Computed values

formula	space group	system	method	remark	result
C	Fd-3m	W on C's site, charge 0, spin 1, about Td symmetry, nucleus: C with 4 C at 1.54 to 1.56 Å, 2.96 Å from the atom with the most spin, mean of 12 alike	DFT-HSE06	-	A_iso(¹³C) 0.24 MHz; ¹³C anisotropic hyperfine parameter b (A∥ = a + 2b) 0.66 MHz; integrated spin magnetization in the atom's Voronoi volume 0.004 electrons; p contribution to the site's PAW-sphere spin magnetisation -0.001 electrons
4H-SiC	-	Mg–Sc complex (Mg_{Si}–Sc_{Si}), 4H polytype, charge 0, spin 3/2, on the hexagonal site of Si and the quasi-cubic site of Si, about Cs symmetry, nucleus: C with 3 Si at 1.88 to 1.89 Å and 1 Mg at 2.12 Å, 3.55 Å from the atom with the most spin	DD-PBE0 on HSE06 geometries	the ground state is unsure	A_iso(¹³C) 12.0 MHz; ¹³C anisotropic hyperfine parameter b (A∥ = a + 2b) 13.9 MHz; integrated spin magnetization in the atom's Voronoi volume 0.451 electrons